Relaxed structures from a DFT study of these cases:
- Ag in place of one Ti atom 0.2 Å below the TiN(100) surface
- Ag in place of one Ti atom 2.2 Å below the TiN(100) surface
- Ag in place of one Ti atom 4.2 Å below the TiN(100) surface

They can include metastable forms, forms that only their symmetry keeps from distorting, and reference structures, such as a clean host or a free molecule. Many lattices were held, and may come from another functional. Learned potentials proposed many of the starting structures, and made any amorphous part.

A slab (1 Ag, 48 N and 47 Ti atoms), relaxed in rev-vdW-DF2 with the first 32 atoms held:
96
Lattice="8.4645 0 0 0 8.4645 0 0 0 24.1" pbc="T T F"
N 0 0 5.5
Ti 2.116 0 5.5
N 4.232 0 5.5
Ti 6.348 0 5.5
Ti 0 2.116 5.5
N 2.116 2.116 5.5
Ti 4.232 2.116 5.5
N 6.348 2.116 5.5
N 0 4.232 5.5
Ti 2.116 4.232 5.5
N 4.232 4.232 5.5
Ti 6.348 4.232 5.5
Ti 0 6.348 5.5
N 2.116 6.348 5.5
Ti 4.232 6.348 5.5
N 6.348 6.348 5.5
Ti 0 0 7.616
N 2.116 0 7.616
Ti 4.232 0 7.616
N 6.348 0 7.616
N 0 2.116 7.616
Ti 2.116 2.116 7.616
N 4.232 2.116 7.616
Ti 6.348 2.116 7.616
Ti 0 4.232 7.616
N 2.116 4.232 7.616
Ti 4.232 4.232 7.616
N 6.348 4.232 7.616
N 0 6.348 7.616
Ti 2.116 6.348 7.616
N 4.232 6.348 7.616
Ti 6.348 6.348 7.616
Ti 2.116 0 9.722
Ti 6.348 0.005 9.724
Ti 0 2.116 9.722
N 2.116 2.116 9.741
Ti 4.233 2.116 9.722
N 6.348 2.116 9.737
Ti 2.116 4.233 9.722
N 4.234 4.234 9.742
Ti 6.348 4.228 9.724
N 8.463 4.234 9.742
Ti 0.005 6.349 9.724
N 2.116 6.349 9.737
Ti 4.228 6.349 9.724
N 6.348 6.349 9.701
N 4.234 8.463 9.742
N 8.463 8.463 9.742
N 6.348 0.002 11.825
N 4.236 2.116 11.818
N 8.461 2.116 11.818
N 2.116 4.236 11.818
N 6.348 4.23 11.825
N 0.002 6.349 11.825
N 4.23 6.349 11.825
Ti 6.348 6.349 11.786
N 2.116 8.462 11.818
Ti 0 0 11.873
Ti 4.232 0.001 11.873
Ti 2.116 2.116 11.881
Ti 6.348 2.116 11.86
Ti 0 4.232 11.873
Ti 4.232 4.232 11.873
Ti 2.116 6.349 11.86
Ti 2.116 0.009 13.924
Ti 0.009 2.116 13.924
Ti 4.223 2.116 13.924
Ti 2.116 4.224 13.924
Ti 6.348 4.32 13.937
Ti 4.32 6.349 13.938
N 6.348 6.349 13.908
Ti 8.377 6.349 13.937
Ti 6.348 8.378 13.937
N 2.116 2.116 13.972
N 6.348 2.116 13.966
N 4.238 4.238 13.973
N 8.459 4.238 13.973
N 2.116 6.349 13.966
N 4.238 8.459 13.973
N 8.459 8.459 13.973
Ti 2.115 2.117 15.939
Ti 6.349 2.117 15.933
Ti 4.252 4.251 15.94
Ti 8.445 4.252 15.94
Ti 2.116 6.348 15.933
Ti 4.251 8.446 15.941
Ti 8.446 8.445 15.941
N 6.348 0.098 16.065
N 4.236 2.117 16.106
N 8.461 2.117 16.106
N 6.348 4.135 16.066
N 2.116 4.236 16.106
N 0.097 6.349 16.066
N 4.135 6.349 16.065
N 2.116 8.462 16.106
Ag 6.348 6.348 16.909

A slab (1 Ag, 48 N and 47 Ti atoms), relaxed in rev-vdW-DF2 with the first 32 atoms held:
96
Lattice="8.4645 0 0 0 8.4645 0 0 0 24.1" pbc="T T F"
N 0 0 5.5
Ti 2.116 0 5.5
N 4.232 0 5.5
Ti 6.348 0 5.5
Ti 0 2.116 5.5
N 2.116 2.116 5.5
Ti 4.232 2.116 5.5
N 6.348 2.116 5.5
N 0 4.232 5.5
Ti 2.116 4.232 5.5
N 4.232 4.232 5.5
Ti 6.348 4.232 5.5
Ti 0 6.348 5.5
N 2.116 6.348 5.5
Ti 4.232 6.348 5.5
N 6.348 6.348 5.5
Ti 0 0 7.616
N 2.116 0 7.616
Ti 4.232 0 7.616
N 6.348 0 7.616
N 0 2.116 7.616
Ti 2.116 2.116 7.616
N 4.232 2.116 7.616
Ti 6.348 2.116 7.616
Ti 0 4.232 7.616
N 2.116 4.232 7.616
Ti 4.232 4.232 7.616
N 6.348 4.232 7.616
N 0 6.348 7.616
Ti 2.116 6.348 7.616
N 4.232 6.348 7.616
Ti 6.348 6.348 7.616
N 0 0.003 9.743
Ti 2.117 0.001 9.726
N 4.232 0.003 9.736
Ti 6.347 0.001 9.726
Ti 0 2.116 9.747
N 2.119 2.116 9.736
Ti 4.232 2.116 9.691
N 6.345 2.116 9.736
N 0 4.23 9.743
Ti 2.117 4.231 9.726
N 4.232 4.229 9.736
Ti 6.347 4.231 9.726
Ti 0 6.348 9.736
N 2.119 6.348 9.743
Ti 4.232 6.348 9.747
N 6.346 6.348 9.743
N 4.232 2.116 11.727
N 2.116 0 11.82
N 6.349 0 11.82
N 0 2.116 11.821
N 2.116 4.233 11.82
N 6.349 4.233 11.82
N 0 6.349 11.818
N 4.232 6.349 11.821
Ti 0 0.016 11.878
Ti 4.232 0.009 11.866
Ti 2.126 2.116 11.866
Ti 6.339 2.116 11.866
Ti 0 4.217 11.878
Ti 4.232 4.223 11.866
Ti 2.132 6.349 11.878
Ti 6.333 6.349 11.878
Ti 0 2.116 13.894
Ti 2.104 4.245 13.926
Ti 6.361 4.245 13.926
Ti 0 6.348 13.912
Ti 4.232 6.349 13.894
Ti 2.104 8.452 13.926
Ti 6.361 8.452 13.926
N 0 0.003 13.983
N 2.011 2.116 14.014
N 6.454 2.116 14.014
N 0 4.23 13.983
N 4.232 4.338 14.014
N 2.119 6.349 13.983
N 6.346 6.349 13.983
N 4.232 8.359 14.014
Ag 4.233 2.117 14.162
Ti 0 0.003 15.956
Ti 2.11 2.116 15.986
Ti 6.356 2.116 15.986
Ti 0 4.229 15.956
Ti 4.232 4.239 15.986
Ti 2.12 6.349 15.956
Ti 6.346 6.349 15.956
Ti 4.233 8.458 15.986
N 2.115 4.234 16.107
N 6.35 4.234 16.107
N 0 6.349 16.123
N 2.115 8.463 16.107
N 6.35 8.463 16.107
N 0 2.116 16.153
N 4.233 6.349 16.153
N 4.232 2.116 16.468

A slab (1 Ag, 48 N and 47 Ti atoms), relaxed in rev-vdW-DF2 with the first 32 atoms held:
96
Lattice="8.4645 0 0 0 8.4645 0 0 0 24.1" pbc="T T F"
N 0 0 5.5
Ti 2.116 0 5.5
N 4.232 0 5.5
Ti 6.348 0 5.5
Ti 0 2.116 5.5
N 2.116 2.116 5.5
Ti 4.232 2.116 5.5
N 6.348 2.116 5.5
N 0 4.232 5.5
Ti 2.116 4.232 5.5
N 4.232 4.232 5.5
Ti 6.348 4.232 5.5
Ti 0 6.348 5.5
N 2.116 6.348 5.5
Ti 4.232 6.348 5.5
N 6.348 6.348 5.5
Ti 0 0 7.616
N 2.116 0 7.616
Ti 4.232 0 7.616
N 6.348 0 7.616
N 0 2.116 7.616
Ti 2.116 2.116 7.616
N 4.232 2.116 7.616
Ti 6.348 2.116 7.616
Ti 0 4.232 7.616
N 2.116 4.232 7.616
Ti 4.232 4.232 7.616
N 6.348 4.232 7.616
N 0 6.348 7.616
Ti 2.116 6.348 7.616
N 4.232 6.348 7.616
Ti 6.348 6.348 7.616
N 2.116 6.348 9.602
N -0.001 0.001 9.749
Ti 2.116 0.008 9.74
N 4.233 0.001 9.749
Ti 0.004 2.116 9.734
N 2.116 2.116 9.744
Ti 4.228 2.116 9.735
N 6.348 2.116 9.747
N -0.001 4.232 9.749
Ti 2.116 4.224 9.74
N 4.233 4.232 9.749
Ti 6.348 4.237 9.735
Ti 4.24 6.348 9.74
N 6.348 6.348 9.744
Ti 8.456 6.348 9.74
Ti 6.348 8.46 9.735
N 2.116 0.113 11.823
N 0.002 2.116 11.833
N 4.23 2.116 11.833
N 2.116 4.12 11.823
N 6.348 4.235 11.833
N 4.345 6.348 11.823
N 8.351 6.348 11.823
N 6.348 8.462 11.833
Ti 2.116 2.116 11.912
Ti 6.348 2.116 11.887
Ti 0.003 4.235 11.882
Ti 4.229 4.235 11.882
Ag 2.116 6.349 11.931
Ti 6.348 6.349 11.912
Ti 0.003 8.462 11.882
Ti 4.229 8.462 11.882
Ti 0.023 2.116 13.938
Ti 4.209 2.117 13.938
Ti 6.348 4.256 13.938
Ti 6.348 8.441 13.938
Ti 2.116 0.027 13.962
N 2.116 2.116 13.993
N 6.348 2.116 13.995
N 0.003 4.236 13.999
Ti 2.116 4.205 13.962
N 4.229 4.236 13.999
Ti 4.259 6.349 13.962
N 6.348 6.349 13.993
Ti 8.437 6.349 13.962
N 0.003 8.462 13.999
N 4.229 8.462 13.999
N 2.116 6.349 14.229
Ti 4.234 0.002 15.978
Ti 8.463 0.002 15.979
Ti 2.116 2.116 15.98
Ti 6.348 2.117 15.961
Ti 4.234 4.231 15.978
Ti 8.463 4.231 15.978
Ti 6.348 6.349 15.98
N 6.348 0.003 16.137
N 4.235 2.116 16.137
N 8.461 2.116 16.137
N 6.348 4.23 16.137
Ti 2.116 6.349 16.114
N 2.116 0.002 16.165
N 2.116 4.231 16.165
N 4.234 6.349 16.165
N 8.462 6.349 16.165
